clean (100) surface of TiN, C atom (bonded to 2 H, C and S) of intact adsorbed HexSH, adsorbed at an areal density of 0.86/nm² by r²SCAN on r²SCAN+rVV10 geometries → ground-state Bader charge of C -0.04 e
hydroxylated α-Al2O3(0001), with 15.3 bridging OH per nm², C atom (in C8H8O2Ru; bonded to H, 2 C and Ru; C-C 1.43 to 1.52 Å, C-Ru 2.25 Å; one of 2 alike) of the adsorbed product of the step Ru(chd)(CO)3 → Ru(chd)(CO)2* + CO (chd = 1,3-cyclohexadiene), coverage 0.73 per nm² by r²SCAN on r²SCAN+rVV10 geometries (remark: the product may have lower forms) → ground-state Bader charge of C -0.10 e, Bader charge on C in the core-hole state, including the charge of the hole -1.16 e, Bader electrons gained by the adsorbate upon core-hole creation (overestimates the charge transfer) 0.11, range (max − min) of C 1s shifts over like atoms in the initial-state approximation 0.14 eV
(101) face of alpha-cristobalite SiO₂ carrying 4.9 hydroxyls per square nanometre as single silanols, C atom (in C6H16HfN2; bonded to 3 H and C; one of 2 alike) of the adsorbed product of the step O-H* + O-Hf(NEtMe)3* → (O)2Hf(NEtMe)2* + HNEtMe (earlier: Hf(NEtMe)4 binds at O-H and loses NEtMe as HNEtMe), adsorbed at an areal density of 0.61/nm² by r²SCAN on r²SCAN+rVV10 geometries (remark: the product may have lower forms) → ground-state Bader charge of C 0.00 e, Bader charge on C in the core-hole state, including the charge of the hole -1.09 e, Bader electrons gained by the adsorbate upon core-hole creation (overestimates the charge transfer) 0.08, range (max − min) of C 1s shifts over like atoms in the initial-state approximation 0.17 eV
bare, unpassivated (001) surface of the C54 polymorph of TiSi₂, C atom (bonded to 3 H and C) of intact adsorbed Pt(MeCp)Me3, adsorbed at an areal density of 0.64/nm² by r²SCAN on r²SCAN+rVV10 geometries (remark: the thin slab distorts; the surface is metastable, as it has a lower form; partly dissociated, with a bond stretched by over 18%; at best metastable, as a reacted form is lower) → ground-state Bader charge of C 0.02 e, Bader charge on C in the core-hole state, including the charge of the hole -1.17 e, Bader electrons gained by the adsorbate upon core-hole creation (overestimates the charge transfer) 0.61
bare non-crystalline InGaZnO₄, C atom (bonded to 3 H and N; one of 4 alike) of intact adsorbed SiMe2(NMe2)2, adsorbed at an areal density of 0.86/nm² by r²SCAN on r²SCAN+rVV10 geometries (remark: one small patch, and a learned potential made the glass) → ground-state Bader charge of C 0.24 e, Bader charge on C in the core-hole state, including the charge of the hole -0.82 e, Bader electrons gained by the adsorbate upon core-hole creation (overestimates the charge transfer) 0.14, range (max − min) of C 1s shifts over like atoms in the initial-state approximation 0.34 eV
Cl–Si(100)(2×1) with one Si–Cl bond per dimer atom, C atom (bonded to H, C and N; one of 2 alike) of intact adsorbed imidazole, adsorbed at an areal density of 0.85/nm² by r²SCAN on r²SCAN+rVV10 geometries (remark: a bond of the surface opens) → ground-state Bader charge of C 0.35 e, range (max − min) of C 1s shifts over like atoms in the initial-state approximation 0.18 eV
bare Ru(0001) slab, C atom (in C4H10AlO; bonded to 3 H and Al) of reacted AlMe2(OiPr) (split into C4H10AlO (on Ru) and CH3 (on Ru)), adsorbed at an areal density of 0.99/nm² by r²SCAN on r²SCAN+rVV10 geometries (remark: other products may be lower) → ground-state Bader charge of C -0.73 e, Bader charge on C in the core-hole state, including the charge of the hole -1.36 e, Bader electrons gained by the adsorbate upon core-hole creation (overestimates the charge transfer) 0.64
bare CoSi₂(111) slab whose topmost trilayer is Si–Co–Si, C atom (bonded to 3 H and C; one of 2 alike) of intact adsorbed iPrOH, adsorbed at an areal density of 0.91/nm² by r²SCAN on r²SCAN+rVV10 geometries → ground-state Bader charge of C 0.00 e, range (max − min) of C 1s shifts over like atoms in the initial-state approximation 0.17 eV
bare m-HfO₂(1̄11) surface, C atom (bonded to 3 H and C; 1.9 Å above the adsorbate-free surface's top heavy atom; one of 2 alike) of intact adsorbed AlEt3, adsorbed at an areal density of 0.76/nm² by r²SCAN on r²SCAN+rVV10 geometries → ground-state Bader charge of C 0.03 e, Bader charge on C in the core-hole state, including the charge of the hole -1.08 e, Bader electrons gained by the adsorbate upon core-hole creation (overestimates the charge transfer) 0.10, range (max − min) of C 1s shifts over like atoms in the initial-state approximation 0.30 eV
hydroxylated monoclinic ZrO₂(1̄11) surface (4.5 bridging OH/nm²), C atom (in C6H6N; bonded to H and 2 C; one of 4 alike) of the adsorbed product of the step OH* + aniline → NHPh* + H2O, adsorbed at an areal density of 0.75/nm² by r²SCAN on r²SCAN+rVV10 geometries (remark: the product may have lower forms) → ground-state Bader charge of C -0.13 e, Bader charge on C in the core-hole state, including the charge of the hole -1.25 e, Bader electrons gained by the adsorbate upon core-hole creation (overestimates the charge transfer) 0.18, range (max − min) of C 1s shifts over like atoms in the initial-state approximation 0.34 eV
bare Mo(110), C atom (bonded to 3 H and Si, and to Mo of the surface; one of 2 alike) of intact adsorbed SiMe3(NHSiMe3), coverage 0.89 per nm² by r²SCAN on r²SCAN+rVV10 geometries → ground-state Bader charge of C -0.79 e, Bader charge on C in the core-hole state, including the charge of the hole -1.49 e, Bader electrons gained by the adsorbate upon core-hole creation (overestimates the charge transfer) 0.48
bare Ir(111), C atom (in CH3N; bonded to 3 H and N) of the adsorbed product of the step NMe2* → NMe* + CH3* (earlier: NMe2 is adsorbed alone), coverage 0.98 per nm² by r²SCAN on r²SCAN+rVV10 geometries (remark: the product may have lower forms) → ground-state Bader charge of C 0.33 e, Bader charge on C in the core-hole state, including the charge of the hole -0.75 e, Bader electrons gained by the adsorbate upon core-hole creation (overestimates the charge transfer) 0.61
clean (101̄0) surface of GaN, C atom (in C2H3O2; bonded to 3 H and C) of reacted acetic acid (split into C2H3O2 (on Ga) and H (on N)), adsorbed at an areal density of 1.01/nm² by r²SCAN on r²SCAN+rVV10 geometries (remark: other products may be lower) → ground-state Bader charge of C 0.01 e, Bader charge on C in the core-hole state, including the charge of the hole -1.10 e, Bader electrons gained by the adsorbate upon core-hole creation (overestimates the charge transfer) 0.16
bare cubic TaN(100), distorted, C atom (bonded to 3 H and O) of intact adsorbed MeOH, coverage 0.65 per nm² by r²SCAN on r²SCAN+rVV10 geometries (remark: the thin slab distorts; the surface is metastable, as it has a lower form) → ground-state Bader charge of C 0.42 e, Bader charge on C in the core-hole state, including the charge of the hole -0.69 e, Bader electrons gained by the adsorbate upon core-hole creation (overestimates the charge transfer) 0.51
gaseous toluene, C atom (bonded to H and 2 C; the highest in binding energy of 3 such; one of 2 alike), isolated gas-phase molecule by r²SCAN on r²SCAN+rVV10 geometries → ground-state Bader charge of C 0.00 e, Bader charge on C in the core-hole state, including the charge of the hole -1.21 e
m-phase HfO₂(001) contacted on both sides by Ti₃AlC(001), C atom (bonded to 6 Ti at 2.04 to 2.16 Å; 4.0 Å from the defect's centre; 2.0 Å into the electrode from the electrode's outer plane) at a C vacancy (2.0 Å into the electrode from the electrode's outer plane) in a stack by r2SCAN meta-GGA (remark: one small model of the interface; the stack's own moments are left out) → ground-state Bader charge of C -2.29 e
gaseous methoxo(methyl)bis(methylcyclopentadienyl)hafnium (Hf(MeCp)2Me(OMe)), C atom (bonded to H, 2 C and Hf; C-C 1.42 Å, C-Hf 2.50 Å; one of 4 alike), isolated molecule by r²SCAN on r²SCAN+rVV10 geometries → ground-state Bader charge of C -0.20 e, Bader charge on C in the core-hole state, including the charge of the hole -1.28 e, range (max − min) of C 1s shifts over like atoms in the initial-state approximation 0.26 eV
NH₂/NH-terminated β-Si₃N₄(0001) with 6.0 NH₂ nm⁻² and 6.0 NH nm⁻², C atom (in C3H12HfN3; bonded to 3 H and C) of the adsorbed product of the step N-Hf(NH2)(NEtMe)2* + NH3 → N-Hf(NH2)2(NEtMe)* + HNEtMe (earlier: Hf(NEtMe)4 binds at N-H and loses NEtMe as HNEtMe, then NH3 replaces the grafted group's NEtMe with NH2, releasing HNEtMe), adsorbed at an areal density of 0.67/nm² by r²SCAN on r²SCAN+rVV10 geometries (remark: the product may have lower forms) → ground-state Bader charge of C -0.03 e, Bader charge on C in the core-hole state, including the charge of the hole -1.15 e, Bader electrons gained by the adsorbate upon core-hole creation (overestimates the charge transfer) 0.09
Si₀.₅Ge₀.₅(100)-2×1 with 1 ML of H (one on every dimer atom), C atom (in C2H5; bonded to 3 H and C) of reacted ZnEt2 (split into C2H5Zn (on Ge) and C2H5 (on Si)), adsorbed at an areal density of 0.82/nm² by r²SCAN on r²SCAN+rVV10 geometries (remark: one random arrangement of the alloy; other products may be lower) → ground-state Bader charge of C 0.01 e, Bader charge on C in the core-hole state, including the charge of the hole -1.10 e, Bader electrons gained by the adsorbate upon core-hole creation (overestimates the charge transfer) 0.20
bare RuAl(110), C atom (bonded to 3 H and O; C-O 1.42 Å; one of 3 alike) of intact adsorbed Ti(OMe)4, coverage 1.00 per nm² by r²SCAN on r²SCAN+rVV10 geometries → ground-state Bader charge of C 0.50 e, Bader charge on C in the core-hole state, including the charge of the hole -0.60 e, Bader electrons gained by the adsorbate upon core-hole creation (overestimates the charge transfer) 0.51, range (max − min) of C 1s shifts over like atoms in the initial-state approximation 0.07 eV
bare Rh(111) slab, C atom (bonded to H, 2 C and Mg, and to Rh of the surface) of intact adsorbed MgCp2, adsorbed at an areal density of 1.01/nm² by r²SCAN on r²SCAN+rVV10 geometries (remark: partly dissociated, with a bond stretched by over 18%; at best metastable, as a reacted form is lower) → ground-state Bader charge of C -0.20 e, Bader charge on C in the core-hole state, including the charge of the hole -1.25 e, Bader electrons gained by the adsorbate upon core-hole creation (overestimates the charge transfer) 0.65
bare Cu(111) slab, C atom (in C3H9Si; bonded to 3 H and Si; one of 3 alike) of the adsorbed product of the step SiMe3(NMe2) → SiMe3* + NMe2*, adsorbed at an areal density of 1.14/nm² by r²SCAN on r²SCAN+rVV10 geometries (remark: the product may have lower forms) → ground-state Bader charge of C -0.75 e, Bader charge on C in the core-hole state, including the charge of the hole -1.40 e, Bader electrons gained by the adsorbate upon core-hole creation (overestimates the charge transfer) 0.58
bare W(110) slab, C atom (in CH3; bonded to 3 H, and to 3 W of the surface) of reacted AlMe2(OiPr) (split into C4H10AlO (on W) and CH3 (on W)), adsorbed at an areal density of 0.88/nm² by r²SCAN on r²SCAN+rVV10 geometries (remark: other products may be lower) → ground-state Bader charge of C -0.60 e, Bader charge on C in the core-hole state, including the charge of the hole -1.32 e, Bader electrons gained by the adsorbate upon core-hole creation (overestimates the charge transfer) 0.65
gaseous 2,2,2-trifluoroethanol (CF3CH2OH), C atom (bonded to 3 F and C), isolated gas-phase molecule by r²SCAN on r²SCAN+rVV10 geometries → ground-state Bader charge of C 1.81 e, Bader charge on C in the core-hole state, including the charge of the hole 0.86 e
RhAl (Pm3̄m, No. 221), one C atom captured by the Al monovacancy, C with 1 Al and 4 Rh neighbors by r2SCAN meta-GGA → net Bader charge of carbon -0.98 e, C Bader volume 10.1 Å^3
AuAl₂ (Fm3̄m, No. 225), one C atom captured by the Au monovacancy, carbon with 6 Al in its first coordination shell by r2SCAN meta-GGA → net Bader charge of carbon -2.72 e, C Bader volume 23.1 Å^3
added carbon atom in amorphous TiSi, in one cell, at the most stable site, with nearby atoms Si 1.88, Ti 2.10, Ti 2.12, Ti 2.12, Ti 2.15, Ti 2.17 Å away by r2SCAN meta-GGA (remark: a learned potential made the glass) → Bader effective charge of C -2.23 e, approximate partial volume of C 3.5 Å^3, maximum host-atom displacement (Ti atom) 0.28 Å
added carbon atom in amorphous Ta₂N, in one cell, at the most stable site, with nearby atoms Ta 2.11, Ta 2.17, Ta 2.21, Ta 2.28, Ta 2.33, Ta 2.51 Å away by r2SCAN meta-GGA (remark: a learned potential made the glass) → Bader effective charge of C -1.86 e, approximate partial volume of C 5.7 Å^3, maximum host-atom displacement (N atom) 0.54 Å
clean (010) face of orthorhombic NiSi (Pnma, shortest axis b), C atom (bonded to H and 2 C; one of 4 alike) of intact adsorbed benzotriazole, adsorbed at an areal density of 0.89/nm² by r²SCAN on r²SCAN+rVV10 geometries (remark: the thin slab distorts; the surface is metastable, as it has a lower form) → ground-state Bader charge of C -0.07 e, Bader charge on C in the core-hole state, including the charge of the hole -1.25 e, Bader electrons gained by the adsorbate upon core-hole creation (overestimates the charge transfer) 0.62, range (max − min) of C 1s shifts over like atoms in the initial-state approximation 0.24 eV